Simulation summary

Within TM, Ni substituting for As (8-fold site) in NbAs2 in C2/m (1 in 24) (remark: doubtful: it includes the strain energy of another functional's geometry) is found to have an energy of substitution of 2.55 eV. Hg substituting for Cu in stannite Cu2CdSiTe4 in I-42m (1 in 8) was studied in HSE06, where its theoretical widest DOS gap near the Fermi level E<sub>F</sub> equals 1.020 eV and its theoretical ε(lowest unoccupied) − ε(highest occupied) equals 0.000 eV. a (010)-oriented Y<sub>2</sub>PdCuAl<sub>4</sub> surface in Amm2 (d<sub>slab</sub> = 10.6 Å) was studied in optPBE-vdW, where its vacuum work function equals 4.14 eV. Within GGA-PBEsol, the point defect Co<sub>Ni</sub> in Rb<sub>2</sub>NiAs<sub>2</sub> in C2/c (1-in-6 replacement) is found to have an energy of substitution of 0.65 eV. Within vdW-DF3-opt2, a (110)-oriented Ti<sub>2</sub>CoCu surface in Fm-3m (d<sub>slab</sub> = 4.2 Å) is found to have a vacuum work function of 4.16 eV. Sb substituting for Ta (site 1 of 3) in TaSe2 in P-6m2 (1 in 12) was studied in GGA-PBEsol (remark: doubtful: it includes the strain energy of another functional's geometry), where its energy of substitution equals 3.65 eV. Within TASK, the neutral point defect V<sub>Ti</sub> in TiRh<sub>7</sub> in Fm-3m (simulation box of 32 atoms) is found to have a density of states N(E) averaged over approximately E<sub>F</sub> ± 0.4 eV of 0.965 states/eV per atom. a (100)-oriented MgLaAgSi<sub>2</sub> surface in I-4m2 (d<sub>slab</sub> = 4.2 Å) was studied in r²SCAN, where its mean distance to the closest neighbouring atom equals 2.586 angstrom, its slab thickness between the outermost nuclei equals 3.315 angstrom and its shortest nearest-neighbor distance equals 2.367 angstrom. Within HSE03, V<sub>4</sub>SO<sub>7</sub> in Imm2 (small pair separation) is found to have a density of states N(E) averaged over approximately E<sub>F</sub> ± 0.4 eV of 0.127 states/eV per atom, a DOS spin polarization near E<sub>F</sub> of 96.71 %, a cell spin magnetic moment of 6 Bohr magnetons and a max. atomic spin moment m<sub>s</sub> of 1.492 Bohr magnetons. a (100)-oriented ScIrGa surface in Pnma (d<sub>slab</sub> = 6.3 Å) was studied in GGA-PBEsol, where its theoretical E<sub>gap</sub> equals 0.00 eV. Sr2Au in Pnnm was studied in GGA-PBEsol, where its lowest q = 0 optical phonon frequency ν<sub>opt</sub> (minus sign if imaginary) equals 39.18 cm⁻¹. Within BEEF-vdW, a (110)-oriented CaMgLa<sub>2</sub> surface in P4mm (d<sub>slab</sub> = 7.8 Å) (remark: doubtful) is found to have a density of states N(E) averaged over approximately E<sub>F</sub> ± 0.2 eV of 1.511 states/eV per atom. W<sub>3</sub>Si<sub>4</sub> in I4/mmm was studied in HSE06 (remark: doubtful: it includes the strain energy of another functional's geometry), where its ΔH<sub>f</sub> equals -0.31 eV/atom. Within rVV10, Sc substituting for V in 1T-VS2 in P-3m1 (1 in 9) is found to have an energy of substitution of -1.36 eV. A neutral Ti-on-Pd antisite in Ti5Pd in P4/mmm (24-atom cell) was studied in r²SCAN, where its mean radial displacement of the defect's first coordination shell (positive outward) equals 0.015 angstrom and its maximum change in position of a host atom equals 0.057 angstrom. Within GGA-PBEsol, the neutral point defect Cu<sub>Ga</sub> in CuMnGaS<sub>3</sub> in P1 (36-atom cell, μ<sub>i</sub> = μ<sub>i</sub>(pure element)) is found to have a formation enthalpy of 1.26 eV. Within PET-OMat-S (machine-learned potential), ordered Ni<sub>3</sub>Si<sub>3.5</sub>Ge<sub>0.5</sub> in Pm is found to have an incompressibility of 151 GPa. Cs<sub>4</sub>RhO<sub>4</sub> in I4/m was studied in HSE06 (remark: not the ground state), where its magnetic moment equals 0.33 μ_B/atom. Within r2SCAN+SOC, a (010)-oriented Ba<sub>2</sub>CN<sub>2</sub>I<sub>2</sub> surface in C2/m (d<sub>slab</sub> = 9.5 Å) is found to have a CBM depth below vacuum of 1.49 eV. Within HSE06, Gd substituting for Bi in Bi2Si3O9 in P63/m (1 in 4) is found to have a theoretical widest DOS gap near the Fermi level E<sub>F</sub> of 5.297 eV, a theoretical ε(lowest unoccupied) − ε(highest occupied) of 5.297 eV, a cell spin magnetic moment of 7 Bohr magnetons and a max. atomic spin moment m<sub>s</sub> of 6.916 Bohr magnetons. Within HSE06, the (100) surface of Ni3Cu in Imm2 (7.4 Å film) is found to have a theoretical E<sub>gap</sub> of 0.00 eV. a (11-20)-oriented CaMgAu<sub>2</sub> surface in R-3m (d<sub>slab</sub> = 7.0 Å) was studied in GGA-PBEsol, where its vacuum work function equals 3.18 eV. The neutral point defect Si<sub>Zn</sub> (4-fold site) in Sr<sub>2</sub>Zn<sub>3</sub>Al<sub>4</sub>Si in P-4m2 (simulation box of 30 atoms) was studied in GGA-PBEsol, where its density of states N(E) averaged over approximately E<sub>F</sub> ± 0.4 eV equals 0.302 states/eV per atom. MnCo<sub>2</sub>Pt<sub>5</sub> in Fmm2 was studied in MACE-MPA-0 (machine-learned potential), where its G<sub>VRH</sub> equals 72.38 GPa, its Hill-averaged Young's modulus equals 194.9 GPa, its maximum zone-centre vibrational frequency of the computational cell equals 207.8 cm⁻¹, its ν (Hill average) equals 0.346, its polycrystalline longitudinal sound velocity equals 4.334 km/s and its aggregate shear-wave velocity V<sub>S</sub> equals 2.101 km/s.